AlClI3(ads) → AlClI2(ads) + I(ads) on Al-terminated D023-ZrAl3(110); harmonic transition-state theory on RPBE//rev-vdW-DF2 (remark: an earlier saddle may be higher); log10 of the forward rate constant in s⁻¹ (200 °C): 10.1; log10 of the forward rate constant in s⁻¹ (300 °C): 10.6; log10 of the forward rate constant in s⁻¹ (400 °C): 10.9; log10 of the backward rate constant in s⁻¹ (300 °C, per site at unit coverages): 0.6
BiSbTe3 (P2/m), Pb on Bi's site, an ordered alloy; HSE06; distance from the Pb atom to its nearest neighbour, Te (charge -1): 3.14 Å; displacement of the Pb atom from the lattice site (charge -1): 0.04 Å
P21/c phase of ZrO2, epitaxial constraint: polar phase (011), biaxial strain -1%, orientation chosen by lowest energy for this phase; r2SCAN+rVV10 (remark: not checked against measurements); energy relative to the polar Pca21 film: 18.0 meV per formula unit
hydroxylated α-Al2O3(0001) (15.3 bridging OH/nm²), ordered monolayer of the silanetriol C6H3F5O3Si (O-H* + R-Si(OH)3 → O-Si(OH)2R* + H2O, R = pentafluorophenyl), coverage 2.56 molecules nm⁻², 1 per surface cell; rev-vdW-DF2 (remark: this kind of calculation missed its lab check; such changes were mostly too negative; the silanes aren't cross-linked); change in work function on coating (the step in the vacuum level, with no band bending): 2.11 eV
Si2H6* → SiH3SiH2* + H* on Br-precovered, Si-terminated NbSi2(10-12) (6.5 Br/nm²), surface cell area 1.53 nm²; harmonic transition-state theory on rev-vdW-DF2 (remark: this method missed its lab check on clean surfaces' barriers; the surface itself rearranges; an adsorbed state may be short-lived; the saddle has no imaginary mode on a rigid slab; DFT didn't follow the whole path); log10 of the forward rate constant in s⁻¹ (200 °C): 5.1; log10 of the forward rate constant in s⁻¹ (300 °C): 6.0; log10 of the forward rate constant in s⁻¹ (400 °C): 6.6
zinc-blende SiC, Si-site Pt, spin state with total moment 0 μB for defect charge +2 and 1 μB for defect charge +1; HISS (remark: the same atoms are lower as another defect; the carrier changes its orbital on the way; such barriers missed their lab check, and real ones can be far lower); Marcus capture barrier (electron capture at charge +2): 2.02 eV; classical capture barrier from the configuration-coordinate curves (hole capture at charge +1): 0.29 eV; Marcus capture barrier (hole capture at charge +1): 0.24 eV
missing oxygen atom with 2 added hydrogen atoms near the In0.5Ga0.5As(110)/Al2O3 interface, in a-Al2O3, 0.3 Å from In0.5Ga0.5As/Al2O3 interface 1 at the top In0.5Ga0.5As(110) surface; HSE06 (remark: one site in one model; includes a wider rearrangement of the stack; not checked against measurements); binding energy (positive if bound) relative to 2 separate atoms of interstitial H 6.0 Å into the amorphous Al2O3 (Fermi level at the VBM of In0.5Ga0.5As): 0.91 eV; binding energy (positive if bound) relative to 2 separate atoms of interstitial H 6.0 Å into the amorphous Al2O3 (Fermi level at mid-gap of In0.5Ga0.5As): -0.13 eV; binding energy (positive if bound) relative to 2 separate atoms of interstitial H 6.0 Å into the amorphous Al2O3 (Fermi level at the CBM of In0.5Ga0.5As): -1.17 eV
diffusion of the Al vacancy along the coincidence interface of RuAl(110) with O-terminated α-quartz SiO2(0001), 10:6 surface unit cells, twist angle 0°, in-plane strain in SiO2 of 1.1% and -1%; PBEsol (remark: the same calculation in r2SCAN missed its lab check; an idealized interface; may depend on the cell's width; not relaxed in its magnetic state; the interface was relaxed in a higher electronic state); segregation energy from the same defect in bulk RuAl (negative if bound): -2.41 eV